Simulation summary

With hybrid DFT (HSE06), we obtain for a tellurium-on-oxygen substitution (Te_O) in wurtzite ZnO [P63mc, No. 186] (charge +1, spin 1/2, about C1 symmetry, nucleus: Zn with 3 O at 1.93 to 1.94 Å and 1 Te at 2.53 Å, 2.53 Å from the atom with the most spin) a quadrupole coupling constant of ⁶⁷Zn of 33.8 MHz, an EFG asymmetry (Vxx − Vyy)/Vzz of 0.27, a spin-up minus spin-down electron count in the atom's Voronoi cell of 0.035 electrons, a local s-channel spin population (PAW-sphere projection) of -0.002 electrons, a PAW-sphere p spin population of the atom of 0.006 electrons and a d-projected spin magnetization within the atom's PAW sphere of 0.013 electrons.